DFT results

When Ga2Fe2Ge (C2/m) is calculated with r2SCAN meta-GGA (remark: not the ground state), the a is 7.178 angstrom, the b is 4.146 angstrom, the c is 4.980 angstrom, the mass density is 7.255 g/cm³, the average distance from each atom to its closest neighbor is 2.448 angstrom and the mean nearest-neighbour (NN) distance of germanium for a coordination number of 6 is 2.446 angstrom.
When AlB2P3 (P3m1) (under uniaxial strain of -1.5% in the [0001] direction) is calculated with HSE06 hybrid DFT, the a is 3.402 angstrom, the c is 8.465 angstrom, the mass density is 2.770 g/cm³, the average distance from each atom to its closest neighbor is 2.010 angstrom, the shortest Al–X distance (X in the first shell) is 2.220 angstrom and the maximum first-shell Al–neighbour separation r_max is 2.338 angstrom.